Within r2SCAN, Sr2Mg(BO3)2 (C2/m) is found to have a bulk modulus (K) of 102 GPa.
Within r2SCAN, NiCu (P4/nmm) is found to have an average atomic basin volume of nickel from Bader analysis of 10.8 Å3 and an average atomic basin volume of copper from Bader analysis of 11.1 Å3.
Within r2SCAN, Sc4CoNi2Rh (R-3m) (remark: metallic, and in good metals electrons carry most of the heat) is found to have a ratio of bulk to shear moduli (K/G) of 1.93, a longitudinal wave velocity of 5.59 km s⁻¹, a transverse sound velocity of 3.09 km s⁻¹, an average speed of sound of 3.45 km s⁻¹, a Debye temperature of 407 K and a κ_min of 1.0 W/(m K).
K3CrS4 (Fmm2) was studied in HSE06, where its computed bandgap equals 0.8 eV.
Within r2SCAN, BaSi2 (P6/mmm) is found to have an average net Bader charge per Ba atom of 1.13 e and an average net Bader charge per Si atom of -0.57 e.
Within r²SCAN+rVV10, Ge4Te2SeS (Fmm2) is found to have a mass per unit volume of 5.52 g/cm^3.
C10H16N4O7Zn (P-1) was studied in r²SCAN+rVV10, where its density-of-states mass of conduction electrons equals 4.2 m₀, its effective conduction band density of states (300 K) equals 2.2e+20 cm^-3, its energy offset of the second conduction band from the first equals 0.02 eV, its density of states effective mass of holes equals 20 m₀, its effective density of states in the valence band at 300 K equals 2.3e+21 cm^-3 and its energy offset between the first and second valence bands equals 0.04 eV.
Zr2Te2Se (P-3m1) was studied in r²SCAN+rVV10, where its atomic volume equals 27 Å3/atom.
Sn4SiTe6 (Cc) was studied in r²SCAN+rVV10, where its average atomic basin volume of tin from Bader analysis equals 30.4 Å3, its average atomic basin volume of silicon from Bader analysis equals 15.7 Å3 and its average atomic basin volume of tellurium from Bader analysis equals 42.9 Å3.
Within r²SCAN+rVV10 shifted to the HSE06 gap, K3Sc2USe6 (C2/m) is found to have a refractive index at 589 nm for light polarized at 29° to b of 1.97, a real part of the refractive index at 589 nm with the electric field 29° off the a axis of 2.09 and a RI at 589 nm (close to the ab-plane normal) of 2.30.
CaUMo4O16 (P2/c) was studied in r2SCAN, where its ratio of bulk to shear moduli (K/G) equals 2.20, its longitudinal wave velocity equals 5.23 km s⁻¹, its transverse sound velocity equals 2.78 km s⁻¹, its average speed of sound equals 3.11 km s⁻¹, its Debye temperature equals 381 K and its κ_min equals 1.0 W/(m K).
Within r2SCAN, ScHfCS (P-3m1) is found to have an interband contribution to ε_2 at 0.5 eV of 47, an interband contribution to ε_2 at 0.75 eV of 20, an interband contribution to ε_2 at 1 eV of 5.0, an interband contribution to ε_2 at 1.25 eV of 4.9, an interband contribution to ε_2 at 1.5 eV of 7.8 and an interband contribution to ε_2 at 2 eV of 7.5.
KAlWO5 (C2/c) was studied in r²SCAN shifted to the HSE06 gap, where its refractive index at 589 nm nearly normal to the bc plane equals 2.05, its real part of the refractive index for E ∥ b at 589 nm equals 2.06 and its n(589 nm) at 3° from c equals 2.12.
Sc3NiGa3Sn2 (P-62m) was studied in r2SCAN, where its atomic volume equals 19 Å3/atom.
Within r²SCAN+rVV10 shifted to the HSE06 gap, Cu2Ga2Te3S (C2) is found to have a computed optical absorption onset relative to E_g of 0.11 eV, a direct optical absorption onset E_onset at 10 μm⁻¹ of 2.36 eV, an α_dir(589 nm) of 5.6 per μm and an ideal solar conversion efficiency of a 0.5 micron thick PV cell without phonon-assisted absorption of 28.6 %.
TiNi4Pt3 (I4/mmm) was studied in r²SCAN+SOC, where its MAE per unit volume equals -0.15 MJ/m³, its magnetic anisotropy energy (MAE) equals -0.019 meV per magnetic atom and its spin contribution to the magnetization equals 0.09 T.
CaMg14TiO16 (Pmmm) was studied in r²SCAN+U, where its atomic volume equals 10 Å3/atom.
NaCa2ScTe4 (P2/m) was studied in r²SCAN+rVV10, where its ΔH_f equals -1.6 eV atom⁻¹.
La5Mg4Al (P4/mmm) was studied in r2SCAN, where its g(E_F) equals 0.79 per eV per atom.
K2InP2S7 (C2/m) was studied in r2SCAN, where its r2SCAN band gap without spin-orbit coupling equals 2.33 eV.
Within r²SCAN shifted to the HSE06 gap, Sr3PuO6 (R-3) is found to have a long-wavelength refractive index of 1.90, a high-frequency dielectric constant of 3.61, a refractive index n (λ = 589 nm) of 1.95, a static electronic birefringence of 0.036, a Δn(589 nm) of 0.044 and an Abbe number V_d of 23.
ScAu6Zn8 (R-3) was studied in r2SCAN, where its unscreened Drude ħω_p equals 4.38 eV, its minimum unscreened ħω_p over polarizations equals 4.14 eV, its lowest bulk plasmon energy equals 11.13 eV, its −ε′/ε″ (633 nm) equals 0.03, its solar energy absorption of an opaque layer equals 35 % and its T_lum (film thickness 10 nm) equals 18 %.
Within r2SCAN, KTl3(SeO3)2 (C2/m) is found to have an atomic volume of 20 Å3/atom.
CaIn3Bi2 (C2/c) was studied in r²SCAN+rVV10, where its interband contribution to ε_2 at 0.5 eV equals 97, its interband contribution to ε_2 at 0.75 eV equals 88, its interband contribution to ε_2 at 1 eV equals 77, its interband contribution to ε_2 at 1.25 eV equals 61, its interband contribution to ε_2 at 1.5 eV equals 47 and its interband contribution to ε_2 at 2 eV equals 26.
Within r2SCAN, MgNi2P (Cmcm) is found to have an average interband ε₂ between 800 and 2500 nm of 22.
Within r2SCAN, Y2AgIn2 (P4/mbm) is found to have a number of 5p electrons per indium atom in filled states of 2.5 and a normalized first moment of the occupied In 5p projected density of states about E_F of -2.03 eV.
Li8USe6 (R-3) was studied in r2SCAN, where its ΔH_f equals -1.5 eV atom⁻¹.
Hf6Al7 (R-3m) was studied in r2SCAN, where its bulk resistivity times mean free path along the axis where the product is largest equals 32.9 ×10⁻¹⁶ Ω m².
Within r2SCAN, Sc12MgIn3 (P4/mmm) is found to have an average atomic basin volume of scandium from Bader analysis of 18.5 Å3, an average atomic basin volume of magnesium from Bader analysis of 26.4 Å3 and an average atomic basin volume of indium from Bader analysis of 40.6 Å3.
Within r²SCAN+rVV10, RbLiTiSe3 (C2/c) is found to have a distance to the convex hull of 17 meV per atom, a cohesive energy of 3.99 eV atom⁻¹ and a mass per unit volume of 4.04 g/cm^3.
Within r²SCAN+rVV10, K2La2US6 (C2/m) is found to have a density-of-states mass of conduction electrons of 16 m₀, an effective conduction band density of states (300 K) of 1.6e+21 cm^-3, a gap to the next-higher conduction band in the same spin channel of 0.21 eV, a density of states effective mass of holes of 22 m₀, an effective density of states in the valence band at 300 K of 2.6e+21 cm^-3 and a ΔE to next VB (same spin) of 0.02 eV.
Within r2SCAN, SrAgZn (Pnma) is found to have an interband contribution to ε_2 at 0.5 eV of 73, an interband contribution to ε_2 at 0.75 eV of 42, an interband contribution to ε_2 at 1 eV of 23, an interband contribution to ε_2 at 1.25 eV of 18, an interband contribution to ε_2 at 1.5 eV of 19 and an interband contribution to ε_2 at 2 eV of 15.